DFT results

When Sr2Pd5Sn4 in Fmmm is calculated with r2SCAN meta-GGA, the Pd 4d electron count per atom (filled states) is 9.4, the barycentre of the filled part of the Pd 4d band referenced to the Fermi energy is -3.21 eV, the Sn 5s electron count per atom (filled states) is 1.5, the barycentre of the filled part of the Sn 5s band referenced to the Fermi energy is -7.76 eV, the Sn 5p electron count per atom (filled states) is 2.9 and the barycentre of the filled part of the Sn 5p band referenced to the Fermi energy is -3.06 eV.
When YScMgRu in No. 99 is calculated with r2SCAN meta-GGA, the Y 4d electron count per atom (filled states) is 2.2, the barycentre of the filled part of the Y 4d band referenced to the Fermi energy is -1.81 eV, the Sc 3d electron count per atom (filled states) is 1.8, the barycentre of the filled part of the Sc 3d band referenced to the Fermi energy is -1.75 eV, the Ru 4d electron count per atom (filled states) is 7.5 and the barycentre of the filled part of the Ru 4d band referenced to the Fermi energy is -2.08 eV.
When TlNCl in No. 71 is calculated with r²SCAN+rVV10, the Tl 6s electron count per atom (filled states) is 1.9, the band center ε_6s − E_VBM of occupied Tl states is -3.06 eV, the Tl 6p electron count per atom (filled states) is 0.6, the band center ε_6p − E_VBM of occupied Tl states is -1.97 eV, the N 2p electron count per atom (filled states) is 3.0 and the band center ε_2p − E_VBM of occupied N states is -6.16 eV.
When rubidium metaarsenite in No. 57 is calculated with r2SCAN meta-GGA, the O 2p electron count per atom (filled states) is 5.0 and the band center ε_2p − E_VBM of occupied O states is -2.40 eV.
When La5RhSn2 in No. 55 is calculated with r2SCAN meta-GGA, the La 5d electron count per atom (filled states) is 2.1, the barycentre of the filled part of the La 5d band referenced to the Fermi energy is -1.65 eV, the La 4f electron count per atom (filled states) is 0.1, the barycentre of the filled part of the La 4f band referenced to the Fermi energy is -1.53 eV, the Rh 4d electron count per atom (filled states) is 8.2 and the barycentre of the filled part of the Rh 4d band referenced to the Fermi energy is -2.87 eV.
We ran r2SCAN meta-GGA on AgRuO3 in No. 148 and found that its Ag 4d electron count per atom (filled states) is 9.8, its band center ε_4d − E_VBM of occupied Ag states is -2.40 eV, its Ru 4d electron count per atom (filled states) is 5.6, its band center ε_4d − E_VBM of occupied Ru states is -4.43 eV, its O 2p electron count per atom (filled states) is 4.9 and its band center ε_2p − E_VBM of occupied O states is -4.19 eV.
When K3Ca2US6 in No. 12 is calculated with r²SCAN+rVV10, the K 3p electron count per atom (filled states) is 6.0, the band center ε_3p − E_VBM of occupied K states is -13.12 eV, the U 6d electron count per atom (filled states) is 2.7, the U 5f electron count per atom (filled states) is 2.8, the band center ε_5f − E_VBM of occupied U states is -0.84 eV and the S 3p electron count per atom (filled states) is 5.0.
We ran r2SCAN meta-GGA on Ti2MoAu in No. 123 and found that its Ti 3d electron count per atom (filled states) is 2.8, its barycentre of the filled part of the Ti 3d band referenced to the Fermi energy is -1.74 eV, its Mo 4d electron count per atom (filled states) is 5.6, its barycentre of the filled part of the Mo 4d band referenced to the Fermi energy is -1.84 eV, its Au 5d electron count per atom (filled states) is 9.5 and its barycentre of the filled part of the Au 5d band referenced to the Fermi energy is -5.47 eV.
When Ca2Au7Sn2 in No. 12 is calculated with r2SCAN meta-GGA, the Au 5d electron count per atom (filled states) is 9.7, the barycentre of the filled part of the Au 5d band referenced to the Fermi energy is -4.71 eV, the Sn 5s electron count per atom (filled states) is 1.7, the barycentre of the filled part of the Sn 5s band referenced to the Fermi energy is -7.25 eV, the Sn 5p electron count per atom (filled states) is 3.0 and the barycentre of the filled part of the Sn 5p band referenced to the Fermi energy is -3.37 eV.
We ran r2SCAN meta-GGA on LuB12H12 in No. 15 and found that its H 1s electron count per atom (filled states) is 0.9 and its band center ε_1s − E_VBM of occupied H states is -7.04 eV.
When Cs2RbK3H6 in No. 12 is calculated with r²SCAN+rVV10, the Cs 5p electron count per atom (filled states) is 6.0, the band center ε_5p − E_VBM of occupied Cs states is -8.31 eV, the Rb 4p electron count per atom (filled states) is 6.0, the band center ε_4p − E_VBM of occupied Rb states is -10.75 eV, the K 3p electron count per atom (filled states) is 6.0 and the band center ε_3p − E_VBM of occupied K states is -13.15 eV.
When Y4ScRh5 in No. 123 is calculated with r2SCAN meta-GGA, the Y 4d electron count per atom (filled states) is 2.0, the barycentre of the filled part of the Y 4d band referenced to the Fermi energy is -2.59 eV, the Sc 3d electron count per atom (filled states) is 1.7, the barycentre of the filled part of the Sc 3d band referenced to the Fermi energy is -2.54 eV, the Rh 4d electron count per atom (filled states) is 8.4 and the barycentre of the filled part of the Rh 4d band referenced to the Fermi energy is -2.55 eV.
When PdPt6Al in No. 123 is calculated with r2SCAN meta-GGA, the Pd 4d electron count per atom (filled states) is 9.3, the barycentre of the filled part of the Pd 4d band referenced to the Fermi energy is -2.72 eV, the Pt 5d electron count per atom (filled states) is 9.0, the barycentre of the filled part of the Pt 5d band referenced to the Fermi energy is -3.50 eV, the Al 3p electron count per atom (filled states) is 2.1 and the barycentre of the filled part of the Al 3p band referenced to the Fermi energy is -5.11 eV.
We ran r2SCAN meta-GGA on Y3Ir2Ge4 in No. 12 and found that its Y 4d electron count per atom (filled states) is 2.1, its barycentre of the filled part of the Y 4d band referenced to the Fermi energy is -2.78 eV, its Ir 5d electron count per atom (filled states) is 8.1, its barycentre of the filled part of the Ir 5d band referenced to the Fermi energy is -3.27 eV, its Ge 4s electron count per atom (filled states) is 1.4 and its barycentre of the filled part of the Ge 4s band referenced to the Fermi energy is -9.27 eV.
When Zn4O3S in No. 121 is calculated with r2SCAN meta-GGA, the Zn 3d electron count per atom (filled states) is 9.9, the band center ε_3d − E_VBM of occupied Zn states is -5.18 eV, the O 2p electron count per atom (filled states) is 5.4, the band center ε_2p − E_VBM of occupied O states is -3.14 eV, the S 3p electron count per atom (filled states) is 5.3 and the band center ε_3p − E_VBM of occupied S states is -2.34 eV.
We ran r²SCAN+rVV10 on C16H20MnN10O4S2 in No. 2 and found that its Mn 3d electron count per atom (filled states) is 5.2, its band center ε_3d − E_VBM of occupied Mn states is -1.76 eV, its C 2p electron count per atom (filled states) is 2.4, its band center ε_2p − E_VBM of occupied C states is -6.02 eV, its O 2p electron count per atom (filled states) is 4.9 and its band center ε_2p − E_VBM of occupied O states is -5.21 eV.
We ran r²SCAN+rVV10 on C16H12N2 in No. 14 and found that its C 2p electron count per atom (filled states) is 2.8, its band center ε_2p − E_VBM of occupied C states is -4.23 eV, its H 1s electron count per atom (filled states) is 0.7, its band center ε_1s − E_VBM of occupied H states is -5.00 eV, its N 2p electron count per atom (filled states) is 3.5 and its band center ε_2p − E_VBM of occupied N states is -2.80 eV.
We ran r²SCAN+rVV10 on C9H20Br4ClN in No. 82 and found that its C 2p electron count per atom (filled states) is 3.0, its band center ε_2p − E_VBM of occupied C states is -4.64 eV, its H 1s electron count per atom (filled states) is 0.7, its band center ε_1s − E_VBM of occupied H states is -4.96 eV, its N 2p electron count per atom (filled states) is 3.1 and its band center ε_2p − E_VBM of occupied N states is -6.76 eV.
When Co2PdPtSi2 in P4mm is calculated with r2SCAN meta-GGA, the Co 3d electron count per atom (filled states) is 8.0, the barycentre of the filled part of the Co 3d band referenced to the Fermi energy is -1.68 eV, the Pd 4d electron count per atom (filled states) is 9.3, the barycentre of the filled part of the Pd 4d band referenced to the Fermi energy is -3.65 eV, the Pt 5d electron count per atom (filled states) is 9.0 and the barycentre of the filled part of the Pt 5d band referenced to the Fermi energy is -3.85 eV.
We ran r2SCAN meta-GGA on TlPrMo2O8 in No. 126 and found that its Tl 6s electron count per atom (filled states) is 1.9, its band center ε_6s − E_VBM of occupied Tl states is -2.39 eV, its Tl 6p electron count per atom (filled states) is 0.4, its band center ε_6p − E_VBM of occupied Tl states is -2.55 eV, its Pr 5d electron count per atom (filled states) is 1.1 and its band center ε_5d − E_VBM of occupied Pr states is -2.98 eV.
We ran r2SCAN meta-GGA on FrAl(SO4)2 in P-3 and found that its Al 3p electron count per atom (filled states) is 0.8, its band center ε_3p − E_VBM of occupied Al states is -6.91 eV, its S 3p electron count per atom (filled states) is 1.2, its band center ε_3p − E_VBM of occupied S states is -6.27 eV, its O 2p electron count per atom (filled states) is 4.9 and its band center ε_2p − E_VBM of occupied O states is -2.89 eV.
We ran r2SCAN meta-GGA on TaV5 in No. 194 and found that its Ta 5d electron count per atom (filled states) is 4.1, its barycentre of the filled part of the Ta 5d band referenced to the Fermi energy is -1.50 eV, its V 3d electron count per atom (filled states) is 4.0 and its barycentre of the filled part of the V 3d band referenced to the Fermi energy is -1.21 eV.
When K4CdPd3O8 in No. 12 is calculated with r2SCAN meta-GGA, the O 2p electron count per atom (filled states) is 5.0 and the band center ε_2p − E_VBM of occupied O states is -3.26 eV.
We ran r2SCAN meta-GGA on MnFeRuGe in F-43m and found that its Ge 4s electron count per atom (filled states) is 1.4, its barycentre of the filled part of the Ge 4s band referenced to the Fermi energy is -10.05 eV, its Ge 4p electron count per atom (filled states) is 3.1 and its barycentre of the filled part of the Ge 4p band referenced to the Fermi energy is -4.56 eV.